Simulation summary

Ag3Ga3Te2O12 [Ia-3d], neutral Ga vacancy, Ga-rich by DFT-r2SCAN → ΔEf 6.20 eV
LuMnSi2 [C2/m], neutral Mn vacancy, Mn-rich by DFT-r2SCAN → ΔEf 1.24 eV
Rb2CuNbTe4 [Fddd], neutral Cu vacancy, Cu-rich by r2SCAN+rVV10 → ΔEf 1.10 eV
BeCN2 [P-1], neutral Be vacancy, Be-rich by DFT-r2SCAN → ΔEf 2.59 eV
Ra3Ge2Si2Se [I4cm], neutral Se vacancy (VSe), Se-rich conditions by r2SCAN+rVV10 → ΔEf 4.65 eV
ScRh3Ga2 [P-3m1], neutral Ga vacancy, Ga-rich by DFT-r2SCAN → ΔEf 2.10 eV
Sc2MnLi2O5 [C2/m], neutral O vacancy (VO), O-rich conditions by r2SCAN+U → ΔEf 6.57 eV
Y2Bi4O8Te [P4/mmm], neutral Bi vacancy, Bi-rich by r2SCAN+rVV10 → ΔEf 3.29 eV
IrLa2O6 [P21/c], neutral O vacancy (VO), O-rich conditions by DFT-r2SCAN → ΔEf 2.71 eV
Mg3TeO6 [R-3], neutral O vacancy (VO), O-rich conditions by DFT-r2SCAN → ΔEf 3.82 eV
Ba6V12O37 [P1], neutral vanadium vacancy (Vac_V), V-rich conditions by DFT-r2SCAN → ΔEf 9.43 eV
Sn7PbSr8K8HCl38F [P1], neutral Sn vacancy (VSn), Sn-rich conditions by r2SCAN+rVV10 → ΔEf 0.06 eV